When PtPdPb (space group C2/m) is calculated with optPBE-vdW, the volume is 19 Å³/atom.

We ran HSE06+BSE on RaZrO₃ (space group Pm3̄m, #221) and found that its refractive index at 589 nm with excitons is 2.206.

We ran hybrid DFT (HSE06) on Ta2CoNi3 (space group R-3m) and found that its transverse speed of sound in a polycrystal is 2.842 km/s and its elastic Debye temperature is 407.8 K.

When Lu₃Cu₂AgO₆ (space group C2/m, #12) is calculated with r2SCAN+rVV10, the calculated band gap is 2.5 eV.

When Pb₂SeTe (space group R3̄m, #166) (+3% biaxial strain in (0001), no Poisson relaxation) is calculated with CHGNet 0.3.0 (machine-learned potential), the lowest optical phonon at the zone centre (negative if imaginary) is -45.94 cm⁻¹.

When TiGa₂Al₃ (space group P4̄m2, #115) is calculated with TM, the density of states within about 0.2 eV of the Fermi level is 0.395 states/eV per atom.

When Cu₂In (space group P4/nmm, #129) is calculated with DFT (r2SCAN), the resistivity at 300 K is 5 μΩ cm.

When W₂PtAg (space group Amm2, #38) is calculated with hybrid DFT (HSE06) (remark: doubtful: it includes the strain energy of another functional's geometry), the formation energy is 0.4 eV/atom.

We ran WC on CdCoOS (space group P4/nmm, #129) and found that its calculated band gap is 0.0 eV.

We ran DFT (PBEsol) on Zn3NF3 (space group Pm-3m) and found that its electron effective mass is 0.26 m_e.

When Mg₃Hf₃Ir₃In₂Ga (space group Imm2, #44) is calculated with PET-OMAD-S (machine-learned potential), the volume is 17 Å³/atom.

We ran r2SCAN+D4 on Cd₂SiS₄ (space group I4̄2m, #121) (under uniaxial strain of +3% in the [100] direction, other dimensions fixed) and found that its mean electronic relative permittivity is 4.805 and its long-wavelength refractive index (mean over directions) is 2.192.